When BaBiIO6 (P312) is calculated with DFT-r2SCAN, the calculated smallest direct gap is 3.19 eV and the calculated band gap in the presence of spin-orbit coupling is 2.95 eV.

We ran DFT-r2SCAN on CsBa2Ta3O10 (P4/mmm) and found that its calculated smallest direct gap is 2.86 eV and its calculated band gap in the presence of spin-orbit coupling is 2.46 eV.

When C9H12O3 (P-1) is calculated with r2SCAN+rVV10, the calculated smallest direct gap is 3.84 eV.

When LaAg3Se3 (R-3) is calculated with r2SCAN+rVV10, the calculated smallest direct gap is 1.33 eV.

When NiSnSbO6 (C2/c) is calculated with DFT-HSE06, the calculated smallest direct gap is 1.69 eV and the calculated band gap in the presence of spin-orbit coupling is 1.54 eV.

We ran DFT-HSE06 on MnS2 (Fd-3m) and found that its calculated smallest direct gap is 0.98 eV.

When C13H8BrI2NO (P-1) is calculated with DFT-HSE06, the calculated smallest direct gap is 2.79 eV, the calculated band gap in the presence of spin-orbit coupling is 2.73 eV and the calculated lowest direct bandgap including spin-orbit interaction is 2.77 eV.

When Cd2ZnTe2Se (Cmc21) is calculated with DFT-HSE06, the calculated smallest direct gap is 1.75 eV, the calculated band gap in the presence of spin-orbit coupling is 1.52 eV and the calculated lowest direct bandgap including spin-orbit interaction is 1.52 eV.

We ran GW (G0W0@r2SCAN) on ErSCl (Pmmn) (remark: 4f levels left out) and found that its calculated smallest direct gap is 4.83 eV, its VBM quasiparticle weight Z is 0.79 and its QP weight at the CBM is 0.82.

When Ag2PtBr6 (R-3) is calculated with DFT-HSE06, the calculated smallest direct gap is 2.17 eV, the calculated band gap in the presence of spin-orbit coupling is 2.04 eV and the calculated lowest direct bandgap including spin-orbit interaction is 2.18 eV.

When C23H38N2O (C2) is calculated with r2SCAN+rVV10, the calculated smallest direct gap is 4.69 eV.

When Cs2PbGeCl6 (Fm-3m) is calculated with DFT-HSE06, the calculated smallest direct gap is 1.95 eV, the calculated band gap in the presence of spin-orbit coupling is 1.14 eV and the calculated lowest direct bandgap including spin-orbit interaction is 1.14 eV.

When NaTiSbO5 (C2/c) is calculated with DFT-HSE06, the calculated smallest direct gap is 4.55 eV, the calculated band gap in the presence of spin-orbit coupling is 4.52 eV and the calculated lowest direct bandgap including spin-orbit interaction is 4.55 eV.

When Sr2CuRhO5 (Cmc21) is calculated with DFT-HSE06, the calculated smallest direct gap is 1.46 eV.

When C5H4O2 (Pna21) is calculated with DFT-HSE06, the calculated smallest direct gap is 4.12 eV and the calculated band gap in the presence of spin-orbit coupling is 4.01 eV.

When chalcopyrite ZnSiAs2 is calculated with GW (G0W0@r2SCAN), the calculated smallest direct gap is 1.93 eV, the VBM quasiparticle weight Z is 0.78, the QP weight at the CBM is 0.80, the calculated band gap in the presence of spin-orbit coupling is 1.87 eV and the calculated lowest direct bandgap including spin-orbit interaction is 1.87 eV. In experiments on it, the smallest direct gap is 2.12 eV (chalcopyrite, 300 K, A transition, pseudodirect material) and the band gap is 1.7 eV (chalcopyrite, 300 K, direct).